| Crystal | Case | Theory | Remark | U_eff (q = 0) [eV] | U_eff (q = -1) [eV] |
|---|---|---|---|---|---|
| an O vacancy near the interface of orthorhombic HfO2(100) on amorphous SiO2 | 5.7 Å into the amorphous SiO2 from interface 1, at a site bonded to 2 Si | HISS | one site in one model; includes a wider rearrangement of the stack; not converged with the cell's size; the same calculation in HSE06 missed its lab check | 3.97 | -0.61 |